Simulation summary

Within HISS, a Si dangling bond (backed by three C) with added H near the interface of SiO2 on 4H-SiC(1-100) (0.4 Å into the 4H-SiC from interface 2) (remark: one site in one model; a lower structure may be missing; the defect moves or rebonds away from this site; the same calculation in HSE06 missed its lab check) is found to have a thermodynamic transition level ε(+1/0) relative to the 4H-SiC valence band maximum of 0.55 eV.